A Fe substitutional on Cr in CrMnAl (I4mm, no. 107) (1 of 9 replaced) was studied in r2SCAN meta-GGA, where its length of lattice vector a equals 2.832 Å, its c-axis lattice parameter equals 8.747 Å, its average bond length at the dopant site (13 nearest neighbors) equals 2.591 Å and its relative change in mean atomic volume equals -0.711 %.

Within vdW-DF-cx, a neutral Si vacancy defect (site 4 of 5) in ordered Si0.5Sn0.5 (Imm2, no. 44) (30-atom host supercell, Sn-rich regime) (remark: doubtful: it includes the strain energy of another functional's geometry) is found to have a formation enthalpy of 1.24 eV.

Within r2SCAN meta-GGA, the (100) surface plane of Pu2Rh2In (P4/mbm, no. 127) (11.1-Å-thick slab) is found to have a surface energy per unit area of 1.21 J m-2.

A neutral Se vacancy defect in Y8As4PSe3 (R-3m, no. 166) (32 atoms per supercell) was studied in DFT-LDA, where its density of electronic states g(E) within roughly 0.4 eV on either side of the Fermi level equals 0.324 states/eV per atom.

A15 Ta3Pt was studied in DFT (PBEsol), where its density of electronic states g(E) within roughly 0.4 eV on either side of the Fermi level equals 0.996 states/eV per atom.

A Nb substitutional on Ti in TiCoAs (Pnma, no. 62) (1 of 8 replaced) was studied in DFT (PBEsol), where its length of lattice vector a equals 6.158 Å, its b equals 3.666 Å, its c-axis lattice parameter equals 6.983 Å, its average bond length at the dopant site (11 nearest neighbors) equals 2.738 Å and its relative change in mean atomic volume equals 0.559 %.

A neutral Ti vacancy defect (next to 8 Al and 4 Ti) in Ti5TaAl6 (Cmmm, no. 65) (pure-element reservoirs, 36-atom supercell) was studied in MACE-MPA-0 (machine-learned potential), where its formation enthalpy equals 1.89 eV.

A free-standing 2D crystal of Pb2GeBr6 (P-31m, no. 162) (1-layer) was studied in HSE06 hybrid DFT, where its calculated E_gap equals 3.35 eV.

NiAgCu2 (R-3m, no. 166) was studied in DFT (PBEsol), where its E_form equals 0.13 eV atom⁻¹.

The (100) surface of YPtAu2 (I4/mmm) (4.1 Å film) was studied in SOGGA (remark: doubtful: it includes the strain energy of another functional's geometry), where its surface energy per unit area equals 1.56 J m-2.

Within DFT-LDA, the (110) surface of Mg2GeO4 (Pbam) (8.9 Å film) (remark: doubtful: it includes the strain energy of another functional's geometry) is found to have a surface energy per unit area of 1.89 J m-2.

Sc6IrTeSe (P-62c, no. 190) was studied in rVV10, where its density of electronic states g(E) within roughly 0.4 eV on either side of the Fermi level equals 1.055 states/eV per atom.

The (110) surface plane of TiSnS3Se (Imm2, no. 44) (5.0-Å-thick slab) was studied in HSE06 hybrid DFT (remark: doubtful: it includes the strain energy of another functional's geometry), where its surface energy per unit area equals 0.34 J m-2.

Neutral He in an interstitial position in NaAuSe2 (P21/c, no. 14) (32 atoms per supercell) was studied in HSE06 hybrid DFT, where its calculated largest spacing between adjacent energy levels near the Fermi level equals 1.612 eV and its calculated HOMO-LUMO gap equals 1.612 eV.

Ir2Cu3Al5 (C2/m, no. 12) was studied in HSE06 hybrid DFT, where its density of electronic states g(E) within roughly 0.4 eV on either side of the Fermi level equals 0.270 states/eV per atom.

Within r2SCAN meta-GGA, a neutral Fe vacancy (site 3 of 6) in VFe14Ir (Cmmm) (32-atom cell, from the pure elements) (remark: doubtful) is found to have a formation enthalpy of 2.16 eV.